First-principles data

CuTiO2(TeO3) [P2_1/c] was studied in r2SCAN+rVV10, where its largest atomic magnetic moment equals 0.64 μB, its μ_0M_s equals 0.00 T and its magnetic energy difference ΔE = E_other − EFM (lowest-energy other order) equals -8 meV per magnetic atom.

Within r2SCAN, LiCr5As6 [Pnnm] is found to have a largest atomic magnetic moment of 2.82 μB, a μ_0M_s of 0.00 T, an unsigned degree of spin polarisation at EF of 0.00 % and a magnetic energy difference ΔE = E_other − EFM (lowest-energy other order) of -8 meV per magnetic atom.

FeNi4SbTe2 [Pc] was studied in r2SCAN, where its largest atomic magnetic moment equals 3.19 μB, its μ_0M_s equals 0.00 T, its unsigned degree of spin polarisation at EF equals 0.00 % and its magnetic energy difference ΔE = E_other − EFM (lowest-energy other order) equals -77 meV per magnetic atom.

Within r2SCAN+U, Al3CrO6 [R-3] is found to have a largest atomic magnetic moment of 2.40 μB, a μ_0M_s of 0.00 T and a magnetic energy difference ΔE = E_other − EFM (lowest-energy other order) of -97 meV per magnetic atom.